First-principles data

According to rev-vdW-DF2, the band of the antisymmetric Si-O stretch of O bonded to two Si (one mode per cell) at the reacting site after the step O-H* + SiMe2(NMe2)2 → O-SiMe(NMe2)2* + CH4 on α-cristobalite SiO2(101) surface with 4.9 single silanol groups per nm² (in-plane cell area of 1.6 nm²) (remark: such values missed their lab check in r2SCAN+rVV10; the product may have lower forms) has a harmonic wavenumber of 1086 cm-1.